When Bi1 I6 Na2 Tl1 [R3, No. 146] is calculated with r2SCAN+D4 (remark: doubtful), the CBM effective mass is 0.78 mₑ.
When Au1 Ir4 Lu1 [F-43m, No. 216] is calculated with MACE-MPA-0 (machine-learned potential), the longitudinal sound speed in the polycrystalline material is 3.913 km s⁻¹, the vt (polycrystal) is 1.762 km s⁻¹ and the Debye temperature from elastic constants is 230.2 K.
When InGaAl3P5 [Imm2] (-1% biaxial strain in the (001) plane) is calculated with HISS, the computed band gap is 2.4 eV.
We ran PBEsol on Ge1 O5 Sc2 [Cmc2_1, No. 36] (with the lattice vectors of Sc2SiO5) (remark: without LO-TO splitting) and found that its highest Γ-point phonon frequency is 885 cm⁻¹.
We ran LDA on CuC2NH2I [P-1, No. 2] (remark: doubtful) and found that its harmonic mean of the directional hole effective masses is 0.940 mₑ.
When CdHgZn2S4 [R3m] is calculated with MACE-MPA-0 (machine-learned potential), the softest optical mode frequency at q = 0 (negative if unstable) is 27.51 cm⁻¹.
We ran BEEF-vdW on BaSrCu2S2F2 [P4mm] and found that its softest optical mode frequency at q = 0 (negative if unstable) is 42.62 cm⁻¹.
We ran HSE06 on ordered Sn0.1Ge0.3Si0.6 [I-4m2, No. 119] and found that its E_form is 0.1 eV atom⁻¹.